Simulation summary

Within DFT (PBEsol), Ag2 Au6 Ga2 Sb1 (Cm, monoclinic) (remark: doubtful) is found to have a mixing enthalpy with respect to C2/m Au8Ga2Sb and C2/m Ag8Ga2Sb of -22.44 meV/atom.

Within PBEsol+D3(BJ), Ag4 Au4 Ga2 Sb1 (C2/m, monoclinic) (remark: doubtful: it includes the strain energy of another functional's geometry) is found to have a mixing enthalpy with respect to C2/m Au8Ga2Sb and C2/m Ag8Ga2Sb of -54.00 meV/atom.